Simulation summary

Within r2SCAN, Cd replacing Al (Cd_Al) (next to 3 As and 1 P) in Al2BPAs2 [P3m1] (1 in 8) is found to have a lattice constant a of 3.740 Å, a c-axis length of 9.578 Å, a mean distance between the dopant and its 4 nearest neighbours of 2.521 Å and a change in cell volume per atom of 0.999 %.

A thin film exposing the (001) face of MoNiB2 (about 13 Å thick (on the ordered crystal's own axes), with Pt for the outermost Ni) was studied in TM, where its density of states within about 0.2 eV of the Fermi energy equals 0.381 states/eV per atom.

the (010) Ni5Si surface [Cmmm] (20.4 Å film) was studied in PBEsol, where its vacuum work function equals 5.00 eV.

Ir replacing Co (Ir_Co) in TaCoCuAl [F-43m] (1 in 8) was studied in PBEsol, where its ΔE_sub equals -0.60 eV.